{"formula": "NbOBr2Cl", "sg": "C2", "xc": "r²SCAN+rVV10", "chlorine 3p occupation number per atom": 5.3, "chlorine 3p band centre (filled states only, valence band top at zero) [eV]": -2.06}
{"formula": "Y6VBi2 intermetallic", "sg": "P-62m", "xc": "r²SCAN+rVV10", "bismuth 6p occupation number per atom": 3.9, "barycentre of the filled part of the Bi 6p band referenced to the Fermi energy [eV]": -2.98}
{"formula": "CaScCu4 intermetallic", "sg": "F-43m", "xc": "DFT (r2SCAN)", "scandium 3d occupation number per atom": 1.9, "barycentre of the filled part of the Sc 3d band referenced to the Fermi energy [eV]": -1.80, "copper 3d occupation number per atom": 9.8, "barycentre of the filled part of the Cu 3d band referenced to the Fermi energy [eV]": -3.17}
{"formula": "K3Cd2SbO6", "sg": "C2/m", "xc": "DFT (r2SCAN)", "antimony 5p occupation number per atom": 1.1, "antimony 5p band centre (filled states only, valence band top at zero) [eV]": -3.71, "oxygen 2p occupation number per atom": 5.2, "oxygen 2p band centre (filled states only, valence band top at zero) [eV]": -1.82}
{"formula": "La6CTe5", "sg": "C2/m", "xc": "r²SCAN+rVV10", "lanthanum 5d occupation number per atom": 2.1, "lanthanum 4f occupation number per atom": 0.2, "barycentre of the filled part of the La 4f band referenced to the Fermi energy [eV]": -2.22, "carbon 2p occupation number per atom": 3.2, "barycentre of the filled part of the C 2p band referenced to the Fermi energy [eV]": -1.83, "tellurium 5s occupation number per atom": 1.6}
{"formula": "As2S5", "sg": "C2/c", "xc": "r²SCAN+rVV10", "arsenic 4s occupation number per atom": 1.8, "arsenic 4s band centre (filled states only, valence band top at zero) [eV]": -10.29, "arsenic 4p occupation number per atom": 2.7, "sulfur 3p occupation number per atom": 4.3, "sulfur 3p band centre (filled states only, valence band top at zero) [eV]": -3.15}
{"formula": "Mg11In9Ga4 intermetallic", "sg": "Cmmm", "xc": "DFT (r2SCAN)", "indium 5s occupation number per atom": 1.4, "barycentre of the filled part of the In 5s band referenced to the Fermi energy [eV]": -5.34, "indium 5p occupation number per atom": 2.6, "barycentre of the filled part of the In 5p band referenced to the Fermi energy [eV]": -3.18, "gallium 4s occupation number per atom": 1.5, "barycentre of the filled part of the Ga 4s band referenced to the Fermi energy [eV]": -6.00}
{"formula": "BiSnSbO6", "sg": "P312", "xc": "DFT (r2SCAN)", "bismuth 6s occupation number per atom": 1.8, "bismuth 6s band centre (filled states only, valence band top at zero) [eV]": -8.36, "bismuth 6p occupation number per atom": 1.2, "bismuth 6p band centre (filled states only, valence band top at zero) [eV]": -4.12, "tin 5s occupation number per atom": 0.6, "tin 5s band centre (filled states only, valence band top at zero) [eV]": -6.89}